First-principles data

(11-20)-oriented BaSc<sub>2</sub>S<sub>3</sub> surface in P-3m1, 3.8-Å-thick slab / PBEsol / surface energy γ 0.75 J/m^2
(11-20)-oriented Ca<sub>2</sub>Mg<sub>2</sub>Cu surface in R-3m, 7.8-Å-thick slab / SevenNet-0 (machine-learned potential) / surface energy γ 0.43 J/m^2